{"compound": "InSn4Te5", "space_group": "R-3m, no. 166", "method": "DFT-r2SCAN", "formation energy [eV/atom]": -0.28}